{"compound": "H-covered Si(110)", "system": "reaction GeCl2(g) + H* → GeHCl2* (insertion in a surface bond) at a surface Si atom, 1.25 nm² cell", "method": "r²SCAN+rVV10", "TS distance between the Ge and Si atoms that become bonded [Å]": 2.43, "TS distance between the Ge and H atoms that become bonded [Å]": 1.69, "d(Si–H) at the TS (bond cleaved) [Å]": 2.12, "lower bound on ν_imag at the transition state [1/cm]": 421}